At the r2SCAN+rVV10 level, Pb2HgO2Cl2 (space group C2/m) (+2.4% biaxial strain in the (010) plane) (remark: doubtful: two programs disagree under rev-vdW-DF2) shows a lattice parameter c of 8.016 Å, a shortest Hg–X distance (X in the first shell) of 2.065 Å and a largest Hg–ligand distance in the first coordination shell of 2.065 Å.
At the DFT-r2SCAN level, YNiIn (space group P-62m) (+2% biaxial strain in the (10-10) plane) shows a lattice parameter c of 3.842 Å, a calculated density of 7.113 g/cm3, a mean nearest-neighbour distance of 2.794 Å, a shortest Y–X distance (X in the first shell) of 2.919 Å, a largest Y–ligand distance in the first coordination shell of 3.313 Å and a lattice strain perpendicular to the (101̄0) planes of -2.020 %. Experiment gives unstrained YNiIn (Fe2P type, P-62m) a = 7.486, c = 3.784 Å.
According to DFT-r2SCAN, In₆GaN₇ (space group R3) (-1.2% strain applied along the [11̄00] axis) has a lattice parameter c of 8.561 Å, a calculated density of 6.818 g/cm3, a mean nearest-neighbour distance of 2.085 Å, a shortest Ga–X distance (X in the first shell) of 1.968 Å, a largest Ga–ligand distance in the first coordination shell of 1.974 Å and a mean transverse strain ε_trans of 0.368 %.
According to DFT-r2SCAN, ScNi2Si3 (space group I4/mmm) (+2% uniaxial strain along [100]) has a lattice parameter c of 23.30 Å, a calculated density of 4.803 g/cm3, a mean nearest-neighbour distance of 2.346 Å, a shortest Sc–X distance (X in the first shell) of 2.894 Å, a largest Sc–ligand distance in the first coordination shell of 3.036 Å and a mean transverse strain ε_trans of -0.409 %.